[rev-vdW-DF2] HfGeTe4 [Pm]: magnetization M = 0.00 Bohr magnetons per atom
[DFT (PBEsol)] Y2Cd14Ga3 [R-3m]: magnetization M = 0.00 Bohr magnetons per atom
[HSEsol] Mg3GaN3 [P2/m]: magnetization M = 0.00 Bohr magnetons per atom
[DFT (r2SCAN)] Sc7ZrNb2N10 [R-3m]: magnetization M = 0.00 Bohr magnetons per atom
[DFT (r2SCAN)] BeAlSiO3N [Pca2_1]: magnetization M = 0.00 Bohr magnetons per atom
[DFT (r2SCAN)] lanthanum rhodium oxide [Pnma]: magnetization M = 0.00 Bohr magnetons per atom
[DFT (r2SCAN)] CaAu4Zn2 [I4/mmm]: magnetization M = 0.00 Bohr magnetons per atom
[DFT (r2SCAN)] BeB6C [C2/m]: magnetization M = 0.00 Bohr magnetons per atom